First-principles data

Calculations on a neutral Ti-on-Te antisite (site 2 of 7) in Zr3TiSeTe7 (P3m1) (36-atom cell) with LDA yield a density of states within about 0.4 eV of the Fermi level of 0.663 states/eV per atom.
Calculations on Al₂NiPtTi₂ (P6̄m2, hexagonal) with PBEsol (remark: without LO-TO splitting) yield a top optical phonon of 362 cm-1.
With EAM (force field), we obtain for Ag₄Au₃ (Immm, orthorhombic) a lowest optical phonon at the zone centre (negative if imaginary) of 34.82 cm⁻¹.
Calculations on the (010) facet of AlSr₂GeAs (P2₁/m, monoclinic) (12.8 Å thick) with optB88-vdW yield an ionization energy of 3.41 eV.
With r²SCAN, we obtain for the (100) surface of Ta2Ni3 (P4/nmm) (4.7 Å film) a density of states within about 0.2 eV of the Fermi level of 1.129 states/eV per atom.
Calculations on CoAgTe₂ (R3̄m, rhombohedral) with LDA yield a density of states within about 0.4 eV of the Fermi level of 0.521 states/eV per atom.
Calculations on Si substituting for Al (next to 6 Al, 2 Cu and 4 W) in W2RuCuAl4 (Pmm2) (1 in 16) with TM yield a density of states within about 0.4 eV of the Fermi level of 0.484 states/eV per atom.
With HSE06+D3(BJ), we obtain for the Bi_Te (q = 0) defect (site 4 of 4) in BiTe₂ (C2/m, monoclinic) (Te-rich environment, 36 atoms per supercell) (remark: doubtful: it includes the strain energy of another functional's geometry) a defect formation energy of 1.20 eV.
With HISS, we obtain for W₃V₅ (Cmmm, orthorhombic) a calculated band gap of 0.00 eV.
Calculations on Ru₆Ti₅As (Immm, orthorhombic) with HSE06 yield a calculated band gap of 0.00 eV.
Calculations on ZnNiHf₂N (P4/nmm, tetragonal) with PBEsol yield a bulk modulus of 188 GPa.
Calculations on the (110) facet of In₃AuZr₄ (P4/mmm, tetragonal) (11.0 Å thick) with vdW-DF3-opt1 yield a work function of 4.03 eV.
With HSE06, we obtain for AlGaCu₂S₂Se₂ (C2, monoclinic) a calculated widest gap near the Fermi level of 2.195 eV and a calculated gap between filled and empty levels of 2.195 eV.
With PBEsol, we obtain for the Ag_Cd defect in alpha-CdUO₄ (1 of 4 replaced) a substitution energy of 2.81 eV.
With r2SCAN+D3(BJ)-ATM+SOC, we obtain for a two-dimensional crystal of Nb₃S₄ (P3̄m1, trigonal) (layer count 2) a cleavage energy of 0.33 J/m2.
With HSE06, we obtain for the (112̄0) facet of AgCaF₃ (R3c, rhombohedral) (5.9 Å thick) an ionization energy of 7.01 eV.